Computed values

We ran r2SCAN on vanadium iridium carbide (V2IrC) (space group R-3m, No. 166) and found that its cell volume per atom is 11.4 Å3/atom. We ran PBEsol on Ti2BS(10-14) (space group R-3m, No. 166) and found that its WF is 4.06 eV. When Cs2I4O11 (space group P1, No. 1) is calculated with HSE06, the computed VBM–CBM gap is 4.21 eV. We ran HSEsol on Ga2LiCsS2Cl4 (space group P1, No. 1) and found that its computed direct band gap is 4.92 eV, its computed energy gap including spin-orbit interaction is 4.78 eV, its D_calc is 3.06 g/cm³ and its formation energy ΔEcp relative to the most competing phases is 24 meV/atom.